First-principles data

Compound  Symmetry  Case  Method  Remark  Result
Ti2Mo2CN  Imm2, orthorhombic  (100) plane strained biaxially by -3%  PBEsol  -  volume 11.9 Å³/atom
intermetallic FePd2Au  P4/mmm, tetragonal  parallel magnetic moments  PBEsol+SOC  -  net magnetic moment 0.88 μB/atom
CuS (copper sulfide)  C2/m, monoclinic  -  HSE06  -  density of states within about 0.2 eV of the Fermi level 0.254 states/eV per atom; mean Fermi velocity 5.367 10⁵ m/s
Sc2Ti2O7  Fd-3m  -  rigid-ion Morse (force field)  without LO-TO splitting  highest zone-center phonon frequency 897 cm-1